Within r2SCAN+rVV10, the Ag_Au + Au_Ag antisite pair in AgAuCl$_6$Cs$_2$ (space group I4/mmm, tetragonal) (charge: 0) is found to have an energy to exchange two nearby atoms of 0.37 eV.